First-principles data

## Ba₂Rh₂Ge (C2/c, monoclinic)
r²SCAN results
NN Rh–Ge separation: 2.50 Å
NN Ba–Rh separation: 3.22 Å

## V₂NiPd₈ (C2/m, monoclinic)
r²SCAN results
NN Ni–Pd separation: 2.65 Å
NN V–Pd separation: 2.65 Å

## Na₃AuTe₂ (R3̄c, rhombohedral)
r²SCAN+rVV10 results
NN Au–Te separation: 2.59 Å
NN Na–Te separation: 3.11 Å

## C₉H₁₃Cl₂CuN₃ (P1̄, triclinic)
r²SCAN+rVV10 results
NN N–H separation: 1.02 Å
NN H–C separation: 1.08 Å
NN N–C separation: 1.28 Å
NN N–Cu separation: 1.96 Å
NN Cu–Cl separation: 2.28 Å
NN H–Cl separation: 2.34 Å

## Zr₅Nb₂ (I4/mmm, tetragonal)
r²SCAN results
smallest niobium–niobium separation d_min: 2.78 Å
NN Zr–Nb separation: 3.00 Å
smallest zirconium–zirconium separation d_min: 3.18 Å

## sodium hexanitritoiridate(III) (R3̄m, rhombohedral)
r²SCAN results
NN N–O separation: 1.23 Å
NN Ir–N separation: 2.07 Å
NN Na–O separation: 2.32 Å

## EuZn₂Sb₂ (P3̄m1, trigonal)
r²SCAN+rVV10 results
NN Zn–Sb separation: 2.69 Å
NN Eu–Sb separation: 3.25 Å

## Sr₂Pd₃Ge₂ (C2/m, monoclinic)
r²SCAN results
NN Pd–Ge separation: 2.47 Å
NN Sr–Ge separation: 3.19 Å

## Bi3NiMn2O9 (C2/c)
r²SCAN+U results
NN Mn–O separation: 1.92 Å
NN Ni–O separation: 2.02 Å
NN Bi–O separation: 2.31 Å

## Sc₂Pt₄GaSi₃ (P4̄m2, tetragonal)
r²SCAN results
NN Pt–Si separation: 2.29 Å
NN Pt–Ga separation: 2.49 Å
NN Sc–Si separation: 2.99 Å

## C₁₉H₁₆N₂ (P1̄, triclinic)
r²SCAN+rVV10 results
NN H–N separation: 1.03 Å
NN C–H separation: 1.08 Å
NN C–N separation: 1.33 Å
smallest carbon–carbon separation d_min: 1.39 Å

## Zr5MnSb3 (P-62m)
r²SCAN results
smallest manganese–manganese separation d_min: 2.50 Å
NN Zr–Mn separation: 2.77 Å
smallest zirconium–zirconium separation d_min: 2.89 Å
NN Zr–Sb separation: 2.93 Å

## La₆Sn₂SbSe₃ (C2/m, monoclinic)
r²SCAN+rVV10 results
NN La–Se separation: 3.14 Å
NN La–Sn separation: 3.17 Å
NN La–Sb separation: 3.20 Å

## ordered Cs₀.₈Rb₀.₂Br (Immm, orthorhombic)
r²SCAN+rVV10 results
NN Rb–Br separation: 3.45 Å
NN Cs–Br separation: 3.57 Å

## Y₂CrFe (R3m, rhombohedral)
r²SCAN results
NN Cr–Fe separation: 2.29 Å
NN Y–Fe separation: 2.98 Å
NN Y–Cr separation: 3.05 Å

## ThRuIn (C2/m, monoclinic)
r²SCAN results
NN Th–Ru separation: 2.59 Å
NN Ru–In separation: 2.75 Å